First-principles data

[r2SCAN+rVV10] ClSe4W in P-1: mean atomic volume = 24.1 Å³/atom
[r²SCAN] Ca2InO8Rh3 in R3m: electron effective mass in the ab plane = 0.75 mₑ, electron effective mass me* along the c direction = 0.82 mₑ